Calculations on PbHgSSe (space group P3m1) with PBEsol yield a hole conductivity effective mass (directional harmonic mean) of 0.713 m₀.
With TPSS, we obtain for Li5PS4Cl2 (space group Amm2) (+0.75% uniaxial strain along [010]) a hole conductivity effective mass (directional harmonic mean) of 1.526 m₀.